r2SCAN gives N replacing O near the interface of an amorphous HfO2 layer on amorphous InGaZn4O7 (2.8 Å deep in the a-HfO2 layer measured from interface 2, bonded to 3 Hf and 1 Zn) (remark: one site in one model; a metastable level in HSE06; includes a wider rearrangement of the stack; the same calculation in HSE06 missed its lab check) a defect level (+3/+2) above EV of a-InGaZn4O7 of 0.65 eV.